Computed values

formula	system	method	remark	segregation energy at the most stable site, relative to a substitutional site in bulk NiAl (negative = favorable segregation) [eV]
NiAl (CsCl prototype), Σ5 (310)[001] symmetric tilt GB, W on Ni site	one solute atom per 0.78 nm²	RPBE	not checked against measurements	-1.17